## reaction SnH(SiH3)(g) + e⁻ → SnH⁺(g) + SiH3(g) + 2e⁻
CCSD(T)//ωB97X-D3(BJ) results
remark: not checked against measurements
thermochemical threshold energy at 0 K: 9.46 eV

## gas-phase dissociative ionization e⁻ + AlCl(NMe2)2 → Al(NMe2)2⁺ + Cl + 2 e⁻
PBE0-D3(BJ)//ωB97X-D3(BJ) results
remark: not checked against measurements
thermochemical threshold energy at 0 K: 11.48 eV

## gas-phase ion-pair formation e⁻ + AlH(tBu) → Al(tBu)⁺ + H⁻ + e⁻
ωB97M-V//ωB97X-D3(BJ) results
remark: not checked against measurements
thermochemical threshold energy at 0 K: 8.02 eV

## reaction SiF2(NH3)(g) + e⁻ → SiF2⁺(g) + NH3(g) + 2e⁻
B2GP-PLYP-D3(BJ)//ωB97X-D3(BJ) results
remark: not checked against measurements
thermochemical threshold energy at 0 K: 11.27 eV

## gas-phase dissociative ionization e⁻ + AlMe2(NEtMe) → AlMe(NEtMe) + CH3⁺ + 2 e⁻
CCSD(T)//ωB97X-D3(BJ) results
remark: not checked against measurements
thermochemical threshold energy at 0 K: 13.38 eV

## gas-phase dissociative ionization e⁻ + Ru(Me-amd)(CO)2 → Ru(Me-amd)(CO)⁺ + CO + 2 e⁻, Me-amd: N,N'-dimethylacetamidinato
B2GP-PLYP-D3(BJ)//ωB97X-D3(BJ) results
remark: not checked against measurements
thermochemical threshold energy at 0 K: 9.05 eV

## the gas-phase dissociative electron attachment e⁻ + nacnac → CH3NCCHC(CH3)NCH3 + CH3⁻, parent molecule: the neutral radical of the N,N'-dimethyl-2,4-pentanediiminato ligand
PBE0-D3(BJ)//ωB97X-D3(BJ) results
remark: not checked against measurements
thermochemical threshold energy at 0 K: 1.86 eV

## dissociative attachment process e + TeHCl → H + TeCl⁻ in the gas phase
r2SCAN-D4//ωB97X-D3(BJ) results
remark: not checked against measurements
thermochemical threshold energy at 0 K: 0.28 eV